First-principles data

crystal; case; theory; remark; ΔE_mix vs. isostructural 2D GeBiSbTe₄ and 2D SnBiSbTe₄ [meV per atom]
SnGeBi2Sb2Te8; sheet; GGA-PBE; doubtful: it includes the strain energy of another functional's geometry; 1.379